First-principles data

formula	theory	remark	binding energy of the free neutral atom to the sheet (positive if bound) [eV]
freestanding 2H-MoS₂ (monolayer, 2% biaxial tensile strain) with one Mo interstitial inside the sheet	rev-vdW-DF2	not checked against measurements	3.18
an adatom of H on free-standing monolayer WS2 (2H) under 2% biaxial compression	rev-vdW-DF2	not checked against measurements	0.54
molybdenum adatom on a free-standing trigonal-prismatic (2H) WSe₂ monolayer	rev-vdW-DF2	the same atoms are lower as another defect; not checked against measurements	0.86